Simulation summary

the reaction Ru(CH3C(O)CHC(CH2)O)(acac)2* → Ru(acac)2* + CH3C(O)CHC(CH2)O* on Al/Ru-terminated RuAl(110), acac: acetylacetonate
functional: r2SCAN+rVV10//rev-vdW-DF2
remark: the same calculation in rev-vdW-DF2 missed its lab check; a much lower path may exist; the saddle is mainly another motion than the bond's breaking; the slab's lower magnetic state isn't used
E_a from the adsorbed reactant: 1.16 eV

cleavage of Al(CH₃)ClI* into Al(CH₃)Cl* and I* on the Al/Cu-terminated (101) surface of θ-phase CuAl₂
functional: rev-vdW-DF2
remark: this method missed its lab check
E_a from the adsorbed reactant: 0.14 eV
energy of the activated complex relative to the reactant in the gas phase: -1.44 eV

HCOOH* → COOH* + H* step on ruthenium(10-15) carrying 1.2 preadsorbed 1,3-cyclohexadiene (chd) molecules per nm², 1.69 nm² cell, chd: 1,3-cyclohexadiene
functional: rev-vdW-DF2
remark: this method missed its lab check on clean surfaces' barriers; the saddle is mainly another motion than the bond's breaking
E_a from the adsorbed reactant: 0.16 eV
E_a of the reverse step, with the products adsorbed apart as the reference: 0.81 eV

BH₃* dissociation to BH₂* + H* on N(CH₃)₂/Mo(321) with 3.6 N(CH₃)₂ species/nm², slab cell with a surface area of 1.11 nm²
functional: rev-vdW-DF2
remark: this method missed its lab check on clean surfaces' barriers
E_a from the adsorbed reactant: 0.01 eV
coverage-induced shift of the transition-state energy from its clean-surface value, both relative to the gas phase: 0.19 eV

the reaction Zn(C2H5)2* → Zn(C2H5)* + C2H5* on Pt(111)
functional: rev-vdW-DF2
remark: this method missed its lab check; it probably has a faster way to split; the saddle is mainly another motion than the bond's breaking
E_a from the adsorbed reactant: 0.02 eV
energy of the activated complex relative to the reactant in the gas phase: -1.55 eV

reaction Mo(N(CH3)2)4* → Mo(CH3NCH2)(N(CH3)2)3* + H* on Si-terminated tetragonal MoSi2(112) precovered with 3.6 N(CH3)2 per nm², slab cell with a surface area of 1.65 nm²
functional: rev-vdW-DF2
remark: this method missed its lab check on clean surfaces' barriers
E_a from the adsorbed reactant: 1.04 eV
energy of the activated complex relative to the reactant in the gas phase: 0.30 eV

fragmentation Ta(CH₃OH)(CH₃O)₂N(a) → Ta(CH₃O)₂N(a) + CH₃OH(a) on (10-11)-oriented ε-TaN with nitrogen termination
functional: r2SCAN+rVV10//rev-vdW-DF2
remark: the same calculation in rev-vdW-DF2 missed its lab check; the barrier may be too low, as DFT didn't follow the whole path
E_a from the adsorbed reactant: 0.36 eV

conversion of adsorbed Rh(acac)(CO)₂ into Rh(CH₃C(O)CHC(CH₂)O)(CO)₂* and H* on Rh(211) pre-covered with 5.6 Al atoms nm⁻², 1.78 nm² cell, acac: acetylacetonate
functional: r2SCAN+rVV10//rev-vdW-DF2
remark: the same calculation in rev-vdW-DF2 missed its lab check on clean surfaces' barriers; it may split as it lands; the slab's lower magnetic state isn't used
E_a from the adsorbed reactant: 1.25 eV

the reaction Ir(hfac)(CO)2* → Ir(CF3C(O)CC(CF3)O)(CO)2* + H* on Ir(211) precovered with 7.7 O per nm², 1.82 nm² cell, hfac: hexafluoroacetylacetonate
functional: optB88-vdW//rev-vdW-DF2
remark: the same calculation in rev-vdW-DF2 missed its lab check on clean surfaces' barriers; the barrier may be far too high, as the path may not begin at the reactant's lowest pose
E_a from the adsorbed reactant: 2.99 eV
energy of the activated complex relative to the reactant in the gas phase: 1.35 eV

elementary step SiHCl₃* → SiCl₃* + H* on CoSi(100) (Co/Si termination, Si precoverage 13.7 nm⁻²), slab cell with a surface area of 1.17 nm²
functional: rev-vdW-DF2
remark: this method missed its lab check on clean surfaces' barriers
E_a from the adsorbed reactant: 0.67 eV
energy of the activated complex relative to the reactant in the gas phase: 0.23 eV

SiH₂I₂* → SiHI₂* + H* step on Ni/Si-terminated NiSi(111) carrying 0.6 preadsorbed 1,4-diisopropyl-1,4-diazabutadiene (iPr-dad) ligands per nm², 1.54 nm² cell, iPr-dad: 1,4-diisopropyl-1,4-diazabutadiene
functional: optB88-vdW//rev-vdW-DF2
remark: the same calculation in rev-vdW-DF2 missed its lab check on clean surfaces' barriers; an adsorbed state may be short-lived; a lower path, on which other bonds change too, may exist; further bonds break past the saddle
E_a from the adsorbed reactant: 1.26 eV

reaction Co(acac)2* → Co(CH3C(O)CC(CH3)O)(acac)* + H* on Co/Si-terminated CoSi2(110), acac: acetylacetonate
functional: rev-vdW-DF2
remark: this method missed its lab check
E_a from the adsorbed reactant: 1.27 eV
energy of the activated complex relative to the reactant in the gas phase: -1.81 eV

the reaction Ni(CH2CHCH2)(Cp)* → Ni(cyclo[CCHCHCHCH])(CH2CHCH2)* + H* on Al-terminated NiAl(100)
functional: rev-vdW-DF2
remark: this method missed its lab check
E_a from the adsorbed reactant: 1.26 eV
energy of the activated complex relative to the reactant in the gas phase: -2.43 eV

dissociation of adsorbed SiH₂Cl₂ into adsorbed SiHCl₂ and H on O-covered, Si-terminated tetragonal WSi₂(112) (14.5 O nm⁻²), slab cell with a surface area of 1.24 nm²
functional: rev-vdW-DF2
remark: this method missed its lab check on clean surfaces' barriers; the surface itself rearranges; it may split as it lands; the layer has a lower arrangement that the search missed; the barrier may be too high, as the path starts above the reactants' lowest state; the layer rearranges into a higher form than its reference, and a lower one may exist; may include a further rebuilding of the surface
E_a from the adsorbed reactant: 2.57 eV

PH₃* dissociating to PH₂* + H* on Al/Cu-terminated η2-CuAl(001) (b < c < a)
functional: rev-vdW-DF2
remark: this method missed its lab check
E_a from the adsorbed reactant: 0.51 eV
energy of the activated complex relative to the reactant in the gas phase: -0.17 eV

Al(CH₃CH(CH₂)CH₃)Br_ads → AlBr_ads + CH₃CH(CH₂)CH₃_ads on Al-terminated D023-ZrAl₃(110)
functional: rev-vdW-DF2
remark: this method missed its lab check
E_a from the adsorbed reactant: 0.47 eV

the reaction cyclo[C(CH3)CH(SiI2)CHCHCH]* → cyclo[C(CH3)CH(SiI)CHCHCH]* + I* on Sc/Si-terminated ScSi(010) (axes c < a < b)
functional: optB88-vdW//rev-vdW-DF2
remark: the same calculation in rev-vdW-DF2 missed its lab check
E_a from the adsorbed reactant: 0.13 eV

Hf(HBr)(NH₂)Br₂(a) → Hf(NH₂)Br₂(a) + HBr(a), HfN(100), Hf/N termination
functional: optB88-vdW//rev-vdW-DF2
remark: the same calculation in rev-vdW-DF2 missed its lab check; a structure isn't fully relaxed; a bond is so stretched that an adsorbate may be little more than its pieces; freeing the products takes more than this barrier; the barrier may be far too high, as the path may not begin at the reactant's lowest pose; only an estimate, as no saddle converged; a reactant or product has no intact minimum
E_a from the adsorbed reactant: 0.43 eV